AlRu2Si in #225 / PBE / crystallographic density Dx 8.26 g/cm³ / atomization energy per atom 6.06 eV per atom / electronic density of states at the Fermi level N(EF) 0.47 per eV per atom
Be5Au in #216 / r²SCAN / crystallographic density Dx 7.09 g/cm³ / atomization energy per atom 3.83 eV per atom / electronic density of states at the Fermi level N(EF) 0.15 per eV per atom
Al3BO6 in #31 / HSE06 / E_form -2.95 eV per atom
TlBi3O4Br4 in Amm2 / DD-r2SCANH with spin-orbit coupling / DD-r²SCANH direct–fundamental gap difference Eg,dir − Eg 0.26 eV